Calculated properties

compound & symmetry & system & theory & remark & result \\
\hline
KAsF$_{6}$(11-20) surface & R-3m & 3.7 Å film & r2SCAN+D3(BJ)-ATM & - & surface formation energy 0.2 J/m2 \\
MgLaAg$_{2}$ & P6$_{3}$/mmc & Ag-site Au (AuAg), 1 in 16 & WC & - & density of electronic states g(E) within roughly 0.4 eV on either side of the Fermi level 0.714 states/eV per atom \\
NbNi$_{8}$ & I4/mmm & - & GGA-PBEsol & without LO-TO splitting & highest phonon wavenumber at q = 0 (without LO–TO splitting) 286 cm^-1 \\
MnTa2F12 & P-1 & sheet, 1 layer & SOGGA & doubtful: it includes the strain energy of another functional's geometry & formation energy from the elements -3.0 eV atom⁻¹ \\